DFT results

Formula	System	Method	Interlayer binding energy E_b of the two sheets [J/m²]
WS2	sheet, two layers, parallel, S over S	LDA	0.075